1. Pb3 S1 Se2 (C2/m, #12), +3.6% biaxial strain in (001), no Poisson relaxation: r²SCAN mean nearest-neighbour distance 3.100 Å, minimum first-shell distance around Se 3.133 Å, longest Se bond length in the first coordination shell 3.177 Å
2. Ir1 Nb1 O8 W2 (Cmmm, #65): PET-OMAD-S (machine-learned potential) lowest Γ-point phonon frequency excluding acoustic modes (imaginary reported as negative) -64.06 cm-1
3. rhombohedral BaTiO3 (R3m, #160), +1.6% [0001] uniaxial strain: GLLB-SC average electron effective mass 1.32 m_0 [experimental value: unstrained BaTiO3 (P4mm): electron mass = 6.5 m_e]
4. Na1 Sb1 Zn1 (P4/nmm, #129): PET-OMAD-S (machine-learned potential) (remark: without LO-TO splitting) highest phonon wavenumber at q = 0 (without LO–TO splitting) 186 cm-1